{"formula": "Ag2Cr3TaS8", "sg": "R-3m", "case": "neutral Ag vacancy, 28-atom cell", "xc": "r2SCAN meta-GGA", "D(E) averaged from about 0.4 eV below to about 0.4 eV above EF [states/eV per atom]": 0.277, "spin polarization around the Fermi energy [%]": 57.86, "total magnetization of the cell [μB]": 17.19, "max. atomic spin moment ms [μB]": 2.998}
{"formula": "AuSn3Sb2", "sg": "No. 139", "xc": "optB88-vdW", "D(E) averaged from about 0.4 eV below to about 0.4 eV above EF [states/eV per atom]": 0.465}
{"formula": "ThPt4Ge12", "sg": "No. 204", "case": "platinum-site silver, substituted fraction x = 1/8", "xc": "GGA-PBEsol", "D(E) averaged from about 0.4 eV below to about 0.4 eV above EF [states/eV per atom]": 0.417}
{"formula": "RuAl6", "sg": "No. 63", "xc": "r2SCAN meta-GGA", "D(E) averaged from about 0.4 eV below to about 0.4 eV above EF [states/eV per atom]": 0.256}
{"formula": "Hf3ZrC2N2", "sg": "No. 160", "xc": "GAM", "D(E) averaged from about 0.4 eV below to about 0.4 eV above EF [states/eV per atom]": 0.233}
{"formula": "Heusler MnNi2Sb", "sg": "Fm-3m", "case": "neutral Mn-on-Ni antisite, 32-atom cell", "xc": "GGA-PBEsol", "D(E) averaged from about 0.4 eV below to about 0.4 eV above EF [states/eV per atom]": 0.606, "spin polarization around the Fermi energy [%]": -9.06, "total magnetization of the cell [μB]": 31.94, "max. atomic spin moment ms [μB]": 3.485}
{"formula": "MnRh2In", "sg": "No. 123", "case": "indium-site cadmium, (001)-oriented, in-plane biaxial strain of -1%, 1 of 8 sites doped", "xc": "BEEF-vdW", "D(E) averaged from about 0.4 eV below to about 0.4 eV above EF [states/eV per atom]": 0.651, "spin polarization around the Fermi energy [%]": 62.32, "total magnetization of the cell [μB]": 33.9, "max. atomic spin moment ms [μB]": 3.552}
{"formula": "GaAl3N2As2", "sg": "No. 6", "xc": "r²SCAN+D3(BJ)", "D(E) averaged from about 0.4 eV below to about 0.4 eV above EF [states/eV per atom]": 0.029}
{"formula": "Nb6O", "sg": "No. 12", "case": "neutral niobium monovacancy (site 1 of 2), periodic cell with 28 atoms", "xc": "HSE06 hybrid DFT", "D(E) averaged from about 0.4 eV below to about 0.4 eV above EF [states/eV per atom]": 0.633}
{"formula": "Ti5Rh3", "sg": "No. 229", "case": "neutral rhodium monovacancy, periodic cell with 32 atoms", "xc": "r2SCAN meta-GGA", "D(E) averaged from about 0.4 eV below to about 0.4 eV above EF [states/eV per atom]": 1.040}
{"formula": "CrB-type manganese monoboride", "case": "manganese-site titanium, substituted fraction x = 1/12", "xc": "r2SCAN meta-GGA", "D(E) averaged from about 0.4 eV below to about 0.4 eV above EF [states/eV per atom]": 0.374, "spin polarization around the Fermi energy [%]": 14.05, "total magnetization of the cell [μB]": 22.23, "max. atomic spin moment ms [μB]": 2.268}
{"formula": "La2TiIr4P3", "sg": "No. 115", "case": "neutral lanthanum-on-iridium antisite (site 3 of 3), periodic cell with 30 atoms", "xc": "r2SCAN meta-GGA", "D(E) averaged from about 0.4 eV below to about 0.4 eV above EF [states/eV per atom]": 0.591}
{"formula": "PtV2Te6", "case": "freestanding sheet", "xc": "GGA-PBEsol", "D(E) averaged from about 0.4 eV below to about 0.4 eV above EF [states/eV per atom]": 0.616, "spin polarization around the Fermi energy [%]": -16.40, "max. atomic spin moment ms [μB]": 0.592}
{"formula": "La6Ge2Te3S", "sg": "No. 2", "case": "neutral lanthanum interstitial, periodic cell with 36 atoms", "xc": "GGA-PBEsol", "D(E) averaged from about 0.4 eV below to about 0.4 eV above EF [states/eV per atom]": 0.467}
{"formula": "La2Ir4RhGe3", "sg": "P-4m2", "case": "neutral La-on-Ir antisite (site 3 of 3), 30-atom cell", "xc": "r²SCAN+SOC", "D(E) averaged from about 0.4 eV below to about 0.4 eV above EF [states/eV per atom]": 0.535}
{"formula": "Ag2Cu7Al3", "sg": "No. 44", "xc": "r2SCAN meta-GGA", "D(E) averaged from about 0.4 eV below to about 0.4 eV above EF [states/eV per atom]": 0.274}
{"formula": "HfNi2As2", "sg": "P-3m1", "case": "neutral Hf vacancy, 30-atom cell", "xc": "AM05", "D(E) averaged from about 0.4 eV below to about 0.4 eV above EF [states/eV per atom]": 0.624}
{"formula": "NbMo3S3Se5", "sg": "Cm", "xc": "r2SCAN meta-GGA", "D(E) averaged from about 0.4 eV below to about 0.4 eV above EF [states/eV per atom]": 0.317}
{"formula": "FePt5", "sg": "No. 189", "case": "iron-site zinc, substituted fraction x = 1/6", "xc": "GGA-PBEsol", "D(E) averaged from about 0.4 eV below to about 0.4 eV above EF [states/eV per atom]": 1.122, "spin polarization around the Fermi energy [%]": -4.65, "total magnetization of the cell [μB]": 24.41, "max. atomic spin moment ms [μB]": 3.280}
{"formula": "Mg3Ru3Ga2B", "sg": "P31m", "xc": "r2SCAN meta-GGA", "D(E) averaged from about 0.4 eV below to about 0.4 eV above EF [states/eV per atom]": 0.508}
{"formula": "Au2SnSb2", "sg": "No. 166", "xc": "WC", "D(E) averaged from about 0.4 eV below to about 0.4 eV above EF [states/eV per atom]": 0.488}
{"formula": "BaHf3N4", "sg": "No. 194", "case": "nitrogen-site phosphorus (3-fold site), substituted fraction x = 1/24", "xc": "GGA-PBEsol", "D(E) averaged from about 0.4 eV below to about 0.4 eV above EF [states/eV per atom]": 0.260}
{"formula": "Ti2Rh", "sg": "No. 139", "xc": "OFR2", "D(E) averaged from about 0.4 eV below to about 0.4 eV above EF [states/eV per atom]": 0.616}
{"formula": "La2Y2O", "sg": "No. 123", "xc": "r²SCAN+rVV10", "D(E) averaged from about 0.4 eV below to about 0.4 eV above EF [states/eV per atom]": 0.924}
{"formula": "Ta6Ru7", "sg": "No. 166", "xc": "r2SCAN meta-GGA", "D(E) averaged from about 0.4 eV below to about 0.4 eV above EF [states/eV per atom]": 1.099}
{"formula": "Ti8GaC4", "sg": "No. 12", "xc": "r²SCAN-L", "D(E) averaged from about 0.4 eV below to about 0.4 eV above EF [states/eV per atom]": 0.598}
{"formula": "PdTe4", "sg": "No. 53", "xc": "rMS-RPBEl", "D(E) averaged from about 0.4 eV below to about 0.4 eV above EF [states/eV per atom]": 0.486}
{"formula": "Hf3NbAl2C2", "sg": "No. 156", "xc": "MS2", "D(E) averaged from about 0.4 eV below to about 0.4 eV above EF [states/eV per atom]": 0.320}
{"formula": "TiVNi2SiGe3", "sg": "No. 12", "xc": "GGA-PBEsol", "D(E) averaged from about 0.4 eV below to about 0.4 eV above EF [states/eV per atom]": 0.638}
{"formula": "TiMoN2", "sg": "No. 194", "xc": "DFT-LDA", "D(E) averaged from about 0.4 eV below to about 0.4 eV above EF [states/eV per atom]": 0.426}
{"formula": "YFeGe", "sg": "No. 139", "case": "germanium-site zinc, substituted fraction x = 1/10", "xc": "GGA-PBEsol", "D(E) averaged from about 0.4 eV below to about 0.4 eV above EF [states/eV per atom]": 0.760, "spin polarization around the Fermi energy [%]": -24.87, "total magnetization of the cell [μB]": 3.295, "max. atomic spin moment ms [μB]": 0.568}
{"formula": "Sc3RuGa2Al3", "sg": "P-62m", "xc": "r²SCAN+SOC", "D(E) averaged from about 0.4 eV below to about 0.4 eV above EF [states/eV per atom]": 0.517}